Simulation summary

[transition-state theory on rev-vdW-DF2//r²SCAN+rVV10] amorphous SiO₂ with a surface OH concentration of 4.1 × 10¹⁴ cm⁻², etch step (*O)3SiCl + HCl(g) + H2O(g) → (*O)2SiCl2 + *OH + H2O(g) (HCl breaking the Si-O back bond, with H2O as the proton's relay), initial d(Si-O) = 1.60, 1.62, 1.64 Å and d(Si-Cl) = 2.04 Å at the reacting Si, 1.64 Å bond broken, cell area 1.45 nm² (remark: r2SCAN+rVV10 missed its lab check on barriers; one patch of a glass that a learned potential made; one site of one small amorphous model; the reference surface relaxed to a lower form; the surface is metastable, as it has a lower form): decadic logarithm of the barrier-crossing rate constant in s⁻¹ from the adsorbed state at 25 °C = -6.1, decadic logarithm of the barrier-crossing rate constant in s⁻¹ from the adsorbed state at 250 °C = 1.4, decadic logarithm of the barrier-crossing rate constant in s⁻¹ from the adsorbed state at 600 °C = 5.4